First-principles data

compound & space group & case & method & remark & result \\
\hline
ordered AlSe$_{0.75}$S$_{0.25}$ & P3m1 & - & r²SCAN+rVV10 & - & lowest optical phonon at the zone centre (negative if imaginary) 21.46 cm⁻¹ \\
Al$_{4}$P$_{2}$AsSb & Pmm2 & [010] axis strained uniaxially by -2% & GFN1-xTB (tight binding) & - & lowest optical phonon at the zone centre (negative if imaginary) 12.66 cm⁻¹ \\
HgCdSTe & P$\bar{4}$m2 & - & MACE-MPA-0 (machine-learned potential) & - & lowest optical phonon at the zone centre (negative if imaginary) 18.83 cm⁻¹ \\
InGa3Te2Se2 & P3m1 & - & PET-OMat-S+D3(BJ) (machine-learned potential) & - & lowest optical phonon at the zone centre (negative if imaginary) 20.20 cm⁻¹ \\
Sc$_{3}$B$_{5}$As$_{8}$ & Pm & - & PET-MAD-S 1.6 (machine-learned potential) & - & lowest optical phonon at the zone centre (negative if imaginary) 62.16 cm⁻¹ \\
GeSi$_{2}$N$_{4}$ & I$\bar{4}$2d & - & DFT-PBE & - & lowest optical phonon at the zone centre (negative if imaginary) 200.8 cm⁻¹; mean electronic relative permittivity 5.081; long-wavelength refractive index (mean over directions) 2.254; birefringence (extraordinary less ordinary index) 0.000 \\
MgTaNbO6 & P-421m & - & SevenNet-l3i5+D3(BJ) (machine-learned potential) & - & lowest optical phonon at the zone centre (negative if imaginary) -50.39 cm⁻¹ \\
LaB$_{2}$ & I4/mmm & constrained to the LaC$_{2}$ lattice & PET-OMat-S (machine-learned potential) & - & lowest optical phonon at the zone centre (negative if imaginary) -78.64 cm⁻¹ \\
tetragonal CsO$_{2}$ & I4/mmm & -1% biaxial strain parallel to (001) & DFT-r2SCAN & - & lowest optical phonon at the zone centre (negative if imaginary) 143.8 cm⁻¹ \\
MgCdZnO$_{3}$ & Cm & +3% [010]/[001] shear strain & DFT-PBEsol & - & lowest optical phonon at the zone centre (negative if imaginary) 86.17 cm⁻¹ \\
1T-PdTe$_{2}$ & - & +3.6% biaxial strain parallel to (0001) & DFT-PBE & - & lowest optical phonon at the zone centre (negative if imaginary) 61.76 cm⁻¹ \\
InGaY2N4 & P-42m & - & PET-OMAD-S+D3(BJ) (machine-learned potential) & - & lowest optical phonon at the zone centre (negative if imaginary) 121.4 cm⁻¹ \\
B8 AlP & - & +1% biaxial strain parallel to (0001) & DFT-PBE & - & lowest optical phonon at the zone centre (negative if imaginary) 175.8 cm⁻¹ \\
ordered NiP$_{0.5}$As$_{0.5}$ & P$\bar{6}$m2 & +1% biaxial strain parallel to (0001) & DFT-PBEsol & - & lowest optical phonon at the zone centre (negative if imaginary) 97.16 cm⁻¹ \\
WS$_{2}$ & - & atomically thin sheet, ε = +1% along the shortest lattice translation, zero transverse strain & MACE-MPA-0 (machine-learned potential) & - & lowest optical phonon at the zone centre (negative if imaginary) 259.7 cm⁻¹ \\
Ba$_{2}$ScTaO$_{6}$ & Amm2 & - & SevenNet-0 (machine-learned potential) & - & lowest optical phonon at the zone centre (negative if imaginary) 84.32 cm⁻¹ \\
HgZnTe2 & R3m & +1.2% biaxial strain in the (11-20) plane & MACE-MPA-0 (machine-learned potential) & - & lowest optical phonon at the zone centre (negative if imaginary) 31.79 cm⁻¹ \\
Li$_{2}$TiWO$_{6}$ & R3 & - & PET-OMAD-S (machine-learned potential) & - & lowest optical phonon at the zone centre (negative if imaginary) 159.0 cm⁻¹ \\
w-InN & - & - & DFT-PBEsol & - & lowest optical phonon at the zone centre (negative if imaginary) 83.77 cm⁻¹ \\
CaMg$_{2}$Sb$_{2}$ & P$\bar{3}$m1 & - & SevenNet-l3i5 (machine-learned potential) & - & lowest optical phonon at the zone centre (negative if imaginary) 64.82 cm⁻¹ \\
InAl$_{2}$Sb$_{3}$ & P3m1 & under 3 GPa & MACE-MPA-0+D3(BJ) (machine-learned potential) & - & lowest optical phonon at the zone centre (negative if imaginary) 32.49 cm⁻¹ \\
half-Heusler LuNiSb & F-43m & +3.6% biaxial strain in the (111) plane, other dimensions held & DFT-PBEsol & - & lowest optical phonon at the zone centre (negative if imaginary) 140.3 cm⁻¹ \\
cubic InAs & F$\bar{4}$3m & +2.25% biaxial strain parallel to (110) & DFT-r2SCAN & - & lowest optical phonon at the zone centre (negative if imaginary) 197.9 cm⁻¹ \\
ZnSiN$_{2}$ & R3m & - & PBE+D3 & - & lowest optical phonon at the zone centre (negative if imaginary) 166.0 cm⁻¹ \\
ordered CdSe$_{0.5}$Te$_{0.5}$ & R3m & +3% biaxial strain parallel to (0001) & PET-OMat-S (machine-learned potential) & - & lowest optical phonon at the zone centre (negative if imaginary) 32.37 cm⁻¹ \\
Ge$_{3}$Sb$_{4}$ & P31c & - & PET-MAD-S 1.6 (machine-learned potential) & - & lowest optical phonon at the zone centre (negative if imaginary) 23.43 cm⁻¹ \\
FeSeS & Pmn21 & +2.4% biaxial strain in the (100) plane & PET-OMAD-S (machine-learned potential) & - & lowest optical phonon at the zone centre (negative if imaginary) 157.2 cm⁻¹ \\
MnNiAg$_{2}$ & P4/mmm & - & DFT-PBE & - & lowest optical phonon at the zone centre (negative if imaginary) 109.9 cm⁻¹ \\
MgInAlO4 & R3m & - & MACE-MPA-0 (machine-learned potential) & - & lowest optical phonon at the zone centre (negative if imaginary) 118.9 cm⁻¹ \\
BVC$_{2}$ & R3m & - & DFT-PBE & - & lowest optical phonon at the zone centre (negative if imaginary) 203.0 cm⁻¹ \\
Cu$_{2}$H$_{2}$OS & Pm & +1.6% biaxial strain parallel to (001) & DFT-PBE & doubtful & lowest optical phonon at the zone centre (negative if imaginary) -42.82 cm⁻¹ \\
ThAu$_{2}$Al$_{2}$ & P4/nmm & +1.5% biaxial strain parallel to (110) & DFT-PBEsol & - & lowest optical phonon at the zone centre (negative if imaginary) 48.98 cm⁻¹ \\